First-principles data

Fe7Ni5(061) surface (space group No. 65) by DFT-r2SCAN → specific surface energy 2.27 J m-2
HgBeSe2 (space group I-42d) by DFT-r2SCAN → atomic volume 22.4 Å³/atom